1. reaction Ru(C2H5)Cp(CO)2* + H* → RuCp(CO)2* + C2H6* on Ru(10-15): harmonic transition-state theory on r2SCAN+rVV10//rev-vdW-DF2 (remark: the same calculation in rev-vdW-DF2 missed its lab check on barriers; a much lower path may exist) log10 of the forward rate constant in s⁻¹ (200 °C, per site at unit coverages) -12.2, log10 of the forward rate constant in s⁻¹ (300 °C, per site at unit coverages) -7.6, log10 of the forward rate constant in s⁻¹ (400 °C, per site at unit coverages) -4.4, log10 of the backward rate constant in s⁻¹ (300 °C, per site at unit coverages) -21.8
2. bond scission of adsorbed CHCHC(O)CCHC that gives CCHC(O)CCHC* and H* on molybdenum (110): harmonic transition-state theory on RPBE//rev-vdW-DF2 log10 of the forward rate constant in s⁻¹ (200 °C) 4.7, log10 of the forward rate constant in s⁻¹ (300 °C) 6.2, log10 of the forward rate constant in s⁻¹ (400 °C) 7.2, log10 of the backward rate constant in s⁻¹ (300 °C, per site at unit coverages) 2.4